Calculated properties

At the rVV10 level, ZrSnS4 (P2/m) shows a formation energy of -1.04 eV per atom.